Calculated properties

Q: What does DD-r2SCAN give for the point defect Rh_Si in Si-I (in its lowest form at each charge) (remark: the spin is unsure)?
A: The lowest principal value of the defect elastic dipole, q = -1, Fermi energy at the valence-band maximum (expansion positive) is -9.5 eV, the intermediate principal value of the elastic dipole tensor (positive = expansive) for charge state -1, Fermi level at the VBM is -8.1 eV and the largest elastic dipole eigenvalue at charge -1, Fermi energy at the valence-band maximum (positive if the lattice expands) is 7.7 eV.

Q: What does r²SCAN give for tetragonal (P42/nmc) ZrO2 with Sc on 3.12% of the cation sites and V on 3.12% of the cation sites (stress-free, one quasi-random Zr30ScVO64 cell) (remark: the same calculation in r2SCAN+rVV10 missed its lab check)?
A: The tr(ε^S)/3 (static, relative) is 48.1, the lowest principal clamped static permittivity ε^S is 19.8, the middle principal static relative permittivity at fixed strain is 61.0 and the highest principal static relative permittivity at constant strain is 63.6.

Task: estimate the transition-state theory on r2SCAN+rVV10 result for the reaction [C6H6N]* + HfCl4 → Cl* + [C6H6N]HfCl3 at a full inhibitor layer of aniline (bound by aniline → C6H6N* + H*; 4.5 per nm²), less one molecule per cell, on clean (001) surface of C54-type TiSi2 (1.57 nm² cell, gas at 10 Pa) (remark: not checked against measurements; from a constrained structure, not a true saddle; the products lie above the transition state; the slab has a lower form; with estimated vibrations).
Answer: Arrhenius parameter E_a for the rate constant from the adsorbed state at 250 °C 0.57 eV, log10 of the prefactor of the reaction from the adsorbed state in s⁻¹ at 250 °C 13.1, log10(k/s⁻¹) from the adsorbed state at 250 °C 7.6 and log10 of the reactive sticking coefficient at 250 °C -3.9

Task: estimate the transition-state theory on optB88-vdW//r2SCAN+rVV10 result for Mo(CO)6 adsorbed on a full inhibitor layer of 2,2,6,6-tetramethyl-3,5-heptanedione (enol) (bound by Hthd + NH2* → C11H19O2* + NH3; 1.7 per nm²), less one molecule per cell, on a-Si3N4 with 4.3 NH2/nm² and 4.3 NH/nm² (1.16 nm² cell) (remark: not checked against measurements; one patch of a glass that a learned potential made; the reference layer relaxed to a lower form; the slab has a lower form; with estimated vibrations).
Answer: Arrhenius parameter E_a of molecular desorption at 250 °C 0.73 eV, log10(k_des/s⁻¹) for molecular desorption at 150 °C 7.7, log10(k_des/s⁻¹) for molecular desorption at 250 °C 9.4 and log10(k_des/s⁻¹) for molecular desorption at 350 °C 10.5

Task: estimate the r²SCAN result for interstitial O near the interface of amorphous HfO2 on amorphous In3GaZn2O8 (5.8 Å into the amorphous In3GaZn2O8 from interface 2, bonded to 1 O at charge +2, bonded to 1 Ga + 2 In + 1 Zn at charge -2) (remark: one site in one model; the defect moves or rebonds away from this site; not converged with the cell's size; the same calculation in HSE06 missed its lab check).
Answer: effective Hubbard correlation energy U of the defect at charge 0 0.99 eV and effective Hubbard correlation energy U of the defect at charge -1 -0.30 eV

Q: What does r²SCAN give for Ru on Zr's site in amorphous ZrB2 (mean over sites) (remark: not checked against measurements; a learned potential made the glass)?
A: The E_sub (vs. bulk Ru and bulk Zr) is 1.53 eV.

Task: estimate the PBE0-D3(BJ)/SMD//B3LYP-D4 result for the aqueous cleavage of the Si-O bond of Si(NHSiH3)(OSiH3)(OH)-OSiH3 (a cluster model of silicon oxynitride) by OH⁻ (3 further explicit waters, etchant at 1 mol/L, associative path) (remark: this method missed its lab check).
Answer: largest free energy barrier at 25 °C measured from the reactants or any preceding minimum 52.6 kJ/mol and log10 of the Eyring rate constant per bond (s⁻¹) at 25 °C and 1 M etchant 3.6

Q: What does r2SCAN-D4//ωB97X-D3(BJ) give for the gas-phase dissociative ionization e⁻ + GeMe3(OSiH3) → GeMe2(OSiH3) + CH3⁺ + 2 e⁻ (remark: not checked against measurements)?
A: The thermochemical threshold at 0 K is 13.31 eV.

Task: estimate the ωB97M-V//ωB97X-D3(BJ) result for the gas-phase dissociative ionization e⁻ + GeHMe2 → GeHMe⁺ + CH3 + 2 e⁻ (remark: not checked against measurements).
Answer: thermochemical threshold at 0 K 10.42 eV

Q: What does detailed balance with unit sticking on optB88-vdW//rev-vdW-DF2 give for SiH3OC(CH3)(CHC(CH3)(O)) on the (111) surface of molybdenum (remark: the same calculation in rev-vdW-DF2 missed its lab check on binding energies; a lower, chelated state may have been missed)?
A: The log10 of the desorption rate constant in s⁻¹ at 200 °C is -20.1, the log10 of the desorption rate constant in s⁻¹ at 300 °C is -13.2 and the log10 of the desorption rate constant in s⁻¹ at 400 °C is -8.4.

Task: estimate the scalar-relativistic LDA result for a pair of neutral F and Ta atoms in vacuum (lowest electronic state found, head-on collision, by centre-of-mass energy) (remark: not checked against measurements).
Answer: distance of closest approach r_0 at E = 300 eV 0.689 Å, distance of closest approach r_0 at E = 1000 eV 0.4913 Å and distance of closest approach r_0 at E = 3000 eV 0.3363 Å

Task: estimate the r2SCAN-D4//ωB97X-D3(BJ) result for the gas-phase dissociative ionization e⁻ + GaH2(SMe) → GaH(SMe) + H⁺ + 2 e⁻ (remark: not checked against measurements).
Answer: thermochemical threshold at 0 K 16.86 eV